According to r2SCAN+rVV10, a Ge dangling bond backed by two Si and one Ge near the interface of SiO2 on relaxed Si0.5Ge0.5(001) (0.5 Å into the Si0.5Ge0.5 from interface 2, total charge 0, reaction: Ge-H + H2O → Ge-OH + H2) (remark: one path at one site in one model; not checked against measurements) has an energy of the reaction's starting structure, taking the isolated uncharged passivated site plus H2O in vacuum as zero of -0.50 eV and a transition state (TS) energy with the non-interacting neutral passivated defect and H2O gas molecule as the reference of 1.68 eV.
At the r2SCAN+rVV10 level, a Ge dangling bond (backed by two Ge and one O) near the interface of HfO2 on Ge(001) (0.4 Å into the Ge from interface 2, the lower (001) face of Ge against HfO2, total charge 0, reaction: Ge-H + H2O → Ge-OH + H2) (remark: one path at one site in one model; an end point may not be fully relaxed; may include a change elsewhere in the stack; the path dips below its start; not checked against measurements) shows an energy of the reaction's starting structure, taking the isolated uncharged passivated site plus H2O in vacuum as zero of -0.26 eV.
According to r2SCAN meta-GGA, a Ge DB backed by three Ge atoms near the Ge(001)/GeO2 interface (0.9 Å into the Ge from interface 1, total charge 0, reaction: Ge-Cl + H2O → Ge-OH + HCl) (remark: one path at one site in one model; not checked against measurements) has an energy of the reaction's starting structure, taking the isolated uncharged passivated site plus H2O in vacuum as zero of -0.25 eV and a transition state (TS) energy with the non-interacting neutral passivated defect and H2O gas molecule as the reference of 0.70 eV.